Computed values

compound  space group  functional  result
rhombohedral LaI2F  R3m, no. 160  r2SCAN+rVV10  electron density of states mass 1.6 m_e; effective density of conduction states at 300 K 5.2e+19 per cm³; distance to the next conduction band 0.41 eV; hole mass 1.4 m_e; hole density of states mass 2.7 m_e; effective density of valence states at 300 K 1.1e+20 per cm³
Rb2BaIrO5  Immm  r2SCAN shifted to the HSE06 gap  computed onset above band gap 0.20 eV; onset of direct absorption at 10 per μm 2.39 eV; direct absorption at 589 nm 1.1 per μm; efficiency of an ideal solar cell 0.5 μm thick by direct absorption 15.1 %